formula & case & method & d$_{min}$(Pt–Se), q = +1 [Å] & off-centre displacement of the Pt atom at charge +1 [Å] & d$_{min}$(Pt–Se), q = 0 [Å] & off-centre displacement of the Pt atom at charge 0 [Å] & d$_{min}$(Pt–Se), q = -1 [Å] & off-centre displacement of the Pt atom at charge -1 [Å] \\
\hline
monoclinic arsenic selenide & Pt atom occupying an As lattice site, 4e site, 3-fold Se coordination, ⟨d⟩ = 2.42 Å & DD-RSH-CAM & 2.43 & 0.58 & 2.44 & 0.53 & 2.43 & 0.54 \\